DFT results

We ran r2SCAN on RhCu2Be2 (I4/mmm) and found that its ΔHf is -0.34 eV per atom.
When CuSbI (R-3m, no. 166) is calculated with r²SCAN+rVV10, the ΔHf is -0.09 eV per atom.